{"formula": "P4mm PbTiO3(001) ferroelectric capacitor with SrO-terminated SrRuO3(001) top and bottom electrodes in short circuit", "case": "17 cation planes thick, ending in TiO2, cubic perovskite SrRuO3 strained to fit the film, abrupt single-domain model, with Sn in place of all the outermost cations at its top interface, polarized toward the top interface, at the interface that the polarization points toward", "xc": "r2SCAN+rVV10", "remark": "not checked against measurements", "N_contacts/A for Sn(film)–O(electrode) [per nm²]": 6.6, "shortest Sn(film)–O(electrode) distance [angstrom]": 2.02, "mean interfacial bond length between film Sn and electrode O [angstrom]": 2.02, "N_contacts/A for Sn(film)–Sr(electrode) [per nm²]": 26.6, "shortest Sn(film)–Sr(electrode) distance [angstrom]": 3.56, "mean interfacial bond length between film Sn and electrode Sr [angstrom]": 3.56}